PBEsol gives the (010) surface of Hf<sub>2</sub>NiCu in Amm2 (6.4 Å film) a WF of 3.62 eV.
PBE predicts that the (010) surface of AgCu<sub>2</sub>Sn in P2<sub>1</sub>/m (4.5 Å film) has a WF of 4.41 eV.